Calculated properties

barium lanthanum bismuth oxide Ba2LaBiO6 (R-3)
functional: DFT-PBEsol
static permittivity: 29

sodium potassium oxide NaKO (R3m)
functional: DFT-PBEsol
remark: doubtful
lattice constant c: 12.53 Å

TiN (titanium mononitride)
functional: DFT-r2SCAN
elastic constant C44: 175.2 GPa
Poisson's ratio (Hill average): 0.226
longitudinal speed of sound in a polycrystal: 10.18 km/s
transverse speed of sound in a polycrystal: 6.057 km/s
elastic Debye temperature: 941.8 K
experiment: C44 163 GPa (cubic), Poisson's ratio 0.22 (ceramic), longitudinal speed of sound 9.4 km/s (Brillouin scattering), transverse speed of sound 5.72 km/s (Brillouin scattering), Debye temperature 636 K (B1, calorimetric, computed per mole of metal atoms only, low-temperature specific heat)

K5CuO4 (C2/m)
functional: DFT-PBEsol
remark: doubtful
hole mass (harmonic mean over directions): 3.524 m_e